r2SCAN+rVV10 gives a free-standing (101) film of 6 cation layers cut from tetragonal (P42/nmc) ZrO2 (indexed on a 3.6 × 3.6 × 5.2 Å cell, with 2 H2O taken up on each face, doped with 1 La for Zr and 1 interstitial H per 45 Å² cell, dopants in the middle layers) (remark: not checked against measurements) a mean change on doping in the bond vectors of cation layer 1 (counted from the surface, mean of both faces) of 0.09 Å, a mean change on doping in the bond vectors of cation layer 2 (counted from the surface, mean of both faces) of 0.10 Å and a mean change on doping in the bond vectors of cation layer 3 (counted from the surface, mean of both faces) of 0.23 Å.
r2SCAN+rVV10 predicts that a polar o-phase (Pca21) ZrO₂ (100) film with 6 layers of metal ions and vacuum on both sides (polar axis c, 1×2 cell, bare, doped with 1 Al for Zr and 1 F for O per 51 Å² cell, dopants in the middle layers) (remark: not checked against measurements; the doped film is only metastable) has a mean change on doping in the bond vectors of cation layer 1 (counted from the surface, mean of both faces) of 0.06 Å, a mean change on doping in the bond vectors of cation layer 2 (counted from the surface, mean of both faces) of 0.10 Å and a mean change on doping in the bond vectors of cation layer 3 (counted from the surface, mean of both faces) of 0.16 Å.
r2SCAN+rVV10 gives a free-standing (100) film of 6 cation layers cut from polar orthorhombic (Pca21) HfO2 (polar axis c, 1×2 cell, bare, doped with 1 Zr for Hf per 51 Å² cell, dopants in the middle layers) (remark: not checked against measurements) a mean change on doping in the bond vectors of cation layer 1 (counted from the surface, mean of both faces) of 0.01 Å, a mean change on doping in the bond vectors of cation layer 2 (counted from the surface, mean of both faces) of 0.01 Å and a mean change on doping in the bond vectors of cation layer 3 (counted from the surface, mean of both faces) of 0.01 Å.
r2SCAN+rVV10 predicts that a free-standing (-111) film of 6 cation layers cut from monoclinic (P21/c) Hf0.5Zr0.5O2 (Hf and Zr in alternate planes, bare, doped with 2 Lu for Hf and 1 O vacancy per 44 Å² cell, dopants in the second cation layer) (remark: not checked against measurements; includes a move of the O vacancy to the surface) has a mean change on doping in the bond vectors of cation layer 1 (counted from the face near the dopants) of 0.82 Å, a mean change on doping in the bond vectors of cation layer 2 (counted from the face near the dopants) of 0.37 Å, a mean change on doping in the bond vectors of cation layer 3 (counted from the face near the dopants) of 0.17 Å, a mean change on doping in the bond vectors of cation layer 4 (counted from the face near the dopants) of 0.09 Å, a mean change on doping in the bond vectors of cation layer 5 (counted from the face near the dopants) of 0.05 Å and a mean change on doping in the bond vectors of cation layer 6 (counted from the face near the dopants) of 0.03 Å.
r2SCAN+rVV10 predicts that an unsupported (101) nanosheet comprising 6 cationic layers of t-HfO₂ (P42/nmc) (indexed on a 3.6 × 3.6 × 5.2 Å cell, bare, doped with 1 Ti for Hf per 45 Å² cell, dopants in the middle layers) (remark: not checked against measurements) has a mean change on doping in the bond vectors of cation layer 1 (counted from the surface, mean of both faces) of 0.06 Å, a mean change on doping in the bond vectors of cation layer 2 (counted from the surface, mean of both faces) of 0.09 Å and a mean change on doping in the bond vectors of cation layer 3 (counted from the surface, mean of both faces) of 0.14 Å.
r2SCAN+rVV10 predicts that a polar o-phase (Pca21) Hf₀.₅Zr₀.₅O₂ (100) film with 6 layers of metal ions and vacuum on both sides (polar axis c, Hf and Zr in alternate planes, 1×2 cell, bare, doped with 1 Zn for Hf and 1 O vacancy per 51 Å² cell, dopants in the second cation layer at the face with the lower vacuum level before doping) (remark: not checked against measurements) has a mean change on doping in the bond vectors of cation layer 1 (counted from the face with the higher vacuum level before doping) of 0.05 Å, a mean change on doping in the bond vectors of cation layer 2 (counted from the face with the higher vacuum level before doping) of 0.09 Å, a mean change on doping in the bond vectors of cation layer 3 (counted from the face with the higher vacuum level before doping) of 0.18 Å, a mean change on doping in the bond vectors of cation layer 4 (counted from the face with the higher vacuum level before doping) of 0.43 Å, a mean change on doping in the bond vectors of cation layer 5 (counted from the face with the higher vacuum level before doping) of 0.67 Å and a mean change on doping in the bond vectors of cation layer 6 (counted from the face with the higher vacuum level before doping) of 0.68 Å.
r2SCAN+rVV10 predicts that a substrate-free Hf₀.₅Zr₀.₅O₂ film 6 cation layers thick, cut parallel to the (001) plane of the antipolar Pbca crystal (indexed on a 10.0 × 5.2 × 5.1 Å cell, Hf and Zr in alternate planes, bare, doped with 1 Ti for Hf per 53 Å² cell, dopants in the outermost cation layer) (remark: not checked against measurements) has a mean change on doping in the bond vectors of cation layer 1 (counted from the face near the dopants) of 0.11 Å, a mean change on doping in the bond vectors of cation layer 2 (counted from the face near the dopants) of 0.02 Å, a mean change on doping in the bond vectors of cation layer 3 (counted from the face near the dopants) of 0.01 Å, a mean change on doping in the bond vectors of cation layer 4 (counted from the face near the dopants) of 0.00 Å, a mean change on doping in the bond vectors of cation layer 5 (counted from the face near the dopants) of 0.00 Å and a mean change on doping in the bond vectors of cation layer 6 (counted from the face near the dopants) of 0.00 Å.
r2SCAN+rVV10 predicts that an unsupported (101) nanosheet comprising 6 cationic layers of t-ZrO₂ (P42/nmc) (indexed on a 3.6 × 3.6 × 5.2 Å cell, bare, doped with 1 Ba for Zr and 1 O vacancy per 45 Å² cell, dopants in the second cation layer) (remark: not checked against measurements) has a mean change on doping in the bond vectors of cation layer 1 (counted from the face near the dopants) of 0.62 Å, a mean change on doping in the bond vectors of cation layer 2 (counted from the face near the dopants) of 0.64 Å, a mean change on doping in the bond vectors of cation layer 3 (counted from the face near the dopants) of 0.32 Å, a mean change on doping in the bond vectors of cation layer 4 (counted from the face near the dopants) of 0.09 Å, a mean change on doping in the bond vectors of cation layer 5 (counted from the face near the dopants) of 0.04 Å and a mean change on doping in the bond vectors of cation layer 6 (counted from the face near the dopants) of 0.07 Å.
r2SCAN+rVV10 predicts that a free-standing (101) film of 6 cation layers cut from anatase (I41/amd) TiO2 (2×1 cell, bare, doped with 1 Zn for Ti and 1 O vacancy per 39 Å² cell, dopants in the outermost cation layer) (remark: not checked against measurements) has a mean change on doping in the bond vectors of cation layer 1 (counted from the face near the dopants) of 0.38 Å, a mean change on doping in the bond vectors of cation layer 2 (counted from the face near the dopants) of 0.10 Å, a mean change on doping in the bond vectors of cation layer 3 (counted from the face near the dopants) of 0.05 Å, a mean change on doping in the bond vectors of cation layer 4 (counted from the face near the dopants) of 0.02 Å, a mean change on doping in the bond vectors of cation layer 5 (counted from the face near the dopants) of 0.01 Å and a mean change on doping in the bond vectors of cation layer 6 (counted from the face near the dopants) of 0.01 Å.
r2SCAN+rVV10 gives an isolated AlN(101̄0) slab of 6 cation planes built from the P6_3mc wurtzite phase (3×2 cell, bare, doped with 1 La for Al per 92 Å² cell, dopants in the second cation layer) (remark: not checked against measurements) a mean change on doping in the bond vectors of cation layer 1 (counted from the face near the dopants) of 0.23 Å, a mean change on doping in the bond vectors of cation layer 2 (counted from the face near the dopants) of 0.12 Å, a mean change on doping in the bond vectors of cation layer 3 (counted from the face near the dopants) of 0.03 Å, a mean change on doping in the bond vectors of cation layer 4 (counted from the face near the dopants) of 0.01 Å, a mean change on doping in the bond vectors of cation layer 5 (counted from the face near the dopants) of 0.00 Å and a mean change on doping in the bond vectors of cation layer 6 (counted from the face near the dopants) of 0.00 Å.
r2SCAN+rVV10 predicts that a polar o-phase (Pca21) Hf₀.₅Zr₀.₅O₂ (100) film with 6 layers of metal ions and vacuum on both sides (polar axis c, Hf and Zr in alternate planes, 1×2 cell, bare, doped with 1 La for Hf and 1 interstitial H per 51 Å² cell, dopants in the middle layers) (remark: not checked against measurements) has a mean change on doping in the bond vectors of cation layer 1 (counted from the face with the higher vacuum level before doping) of 0.20 Å, a mean change on doping in the bond vectors of cation layer 2 (counted from the face with the higher vacuum level before doping) of 0.28 Å, a mean change on doping in the bond vectors of cation layer 3 (counted from the face with the higher vacuum level before doping) of 0.26 Å, a mean change on doping in the bond vectors of cation layer 4 (counted from the face with the higher vacuum level before doping) of 0.11 Å, a mean change on doping in the bond vectors of cation layer 5 (counted from the face with the higher vacuum level before doping) of 0.04 Å and a mean change on doping in the bond vectors of cation layer 6 (counted from the face with the higher vacuum level before doping) of 0.02 Å.
r2SCAN+rVV10 gives an isolated ZnO(101̄0) slab of 6 cation planes built from the P6_3mc wurtzite phase (2×1 cell, bare, doped with 1 Ga for Zn and 1 N for O per 34 Å² cell, dopants in the second cation layer) (remark: not checked against measurements) a mean change on doping in the bond vectors of cation layer 1 (counted from the face near the dopants) of 0.05 Å, a mean change on doping in the bond vectors of cation layer 2 (counted from the face near the dopants) of 0.08 Å, a mean change on doping in the bond vectors of cation layer 3 (counted from the face near the dopants) of 0.04 Å, a mean change on doping in the bond vectors of cation layer 4 (counted from the face near the dopants) of 0.01 Å, a mean change on doping in the bond vectors of cation layer 5 (counted from the face near the dopants) of 0.01 Å and a mean change on doping in the bond vectors of cation layer 6 (counted from the face near the dopants) of 0.00 Å.